Calculated properties

Calculations on the reaction Zn-O + H2O → Zn-OH + H-O of one molecule with one Zn-O bond in ZnSnO$_3$ (amorphous) (transition state, at a typical 1.99 Å Zn–O bond, attacked Zn bonded to 4 O, leaving O to 4 Zn at 90°, 109° and 113° to the bond) with r²SCAN+rVV10 (remark: a learned potential made the glass; other bonds change too) yield a r(Zn_attacked–O_leaving) of 2.67 Å, a Zn–O distance (attacked atom to the molecule's O) of 2.72 Å, a distance between the O of the molecule and the transferred H of 1.36 Å and an interatomic distance between the departing O and the migrating H of 1.08 Å.